r2SCAN meta-GGA run on GaNiZr [P-62m, hexagonal] finished: average partial charge on zirconium by Bader partitioning = 1.56 e, average partial charge on nickel by Bader partitioning = -1.18 e, average partial charge on gallium by Bader partitioning = -0.38 e
r2SCAN meta-GGA run on Sn3InSr4 [Pmm2, orthorhombic] finished: average partial charge on strontium by Bader partitioning = 1.34 e, average partial charge on indium by Bader partitioning = -1.20 e, average partial charge on tin by Bader partitioning = -1.39 e
r2SCAN meta-GGA run on AgRh2Ba5 [I4/mcm, tetragonal] finished: average partial charge on barium by Bader partitioning = 0.93 e, average partial charge on rhodium by Bader partitioning = -1.63 e, average partial charge on silver by Bader partitioning = -1.39 e
r²SCAN+U run on MnZnAc2O6 [C2/m, monoclinic] finished: average partial charge on zinc by Bader partitioning = 1.39 e, average partial charge on manganese by Bader partitioning = 1.97 e, average partial charge on actinium by Bader partitioning = 2.29 e, average partial charge on oxygen by Bader partitioning = -1.32 e
r²SCAN+rVV10 run on Ag3TeSe2 [P21/m, monoclinic] finished: average partial charge on silver by Bader partitioning = 0.27 e, average partial charge on tellurium by Bader partitioning = 0.19 e, average partial charge on selenium by Bader partitioning = -0.49 e
r2SCAN meta-GGA run on AlVTi2 [Cmcm, orthorhombic] finished: average partial charge on titanium by Bader partitioning = 0.76 e, average partial charge on vanadium by Bader partitioning = -0.28 e, average partial charge on aluminum by Bader partitioning = -1.23 e
r²SCAN+rVV10 run on HfTlLiCl6 [P-31c, trigonal] finished: average partial charge on lithium by Bader partitioning = 0.91 e, average partial charge on thallium by Bader partitioning = 0.80 e, average partial charge on hafnium by Bader partitioning = 2.51 e, average partial charge on chlorine by Bader partitioning = -0.70 e
r2SCAN meta-GGA run on PdNi9Sb2 [P4/mmm, tetragonal] finished: average partial charge on nickel by Bader partitioning = -0.03 e, average partial charge on palladium by Bader partitioning = -0.39 e, average partial charge on antimony by Bader partitioning = 0.32 e
r2SCAN meta-GGA run on InAgGeS3 [Cmcm, orthorhombic] finished: average partial charge on silver by Bader partitioning = 0.35 e, average partial charge on indium by Bader partitioning = 1.44 e, average partial charge on germanium by Bader partitioning = 0.86 e, average partial charge on sulfur by Bader partitioning = -0.88 e
r2SCAN meta-GGA run on AlMg4Sc5 [P4/mmm, tetragonal] finished: average partial charge on scandium by Bader partitioning = 1.00 e, average partial charge on magnesium by Bader partitioning = -0.73 e, average partial charge on aluminum by Bader partitioning = -2.08 e
r2SCAN meta-GGA run on Mg23Ce6Si [Fm-3m, cubic] finished: average partial charge on cerium by Bader partitioning = 1.09 e, average partial charge on magnesium by Bader partitioning = -0.20 e, average partial charge on silicon by Bader partitioning = -1.94 e
r2SCAN meta-GGA run on In3KCs2F12 [R-3m, rhombohedral] finished: average partial charge on cesium by Bader partitioning = 0.95 e, average partial charge on potassium by Bader partitioning = 0.91 e, average partial charge on indium by Bader partitioning = 2.20 e, average partial charge on fluorine by Bader partitioning = -0.78 e